* α-cristobalite SiO2(101) with 4.9 single silanols per nm², band of the antisymmetric Si-C stretch of CH3 bonded to Si (mixed with the rock of CH3 bonded to Si; one mode per cell) at the reacting site before the step O-SiMe3* + GaMe3 → O-GaMe2* + SiMe4 (earlier: SiMe3(NMe2) binds at O-H and loses NMe2 as HNMe2), 1.6 nm² cell: rev-vdW-DF2 mean length of the stretching bonds 1.871 Å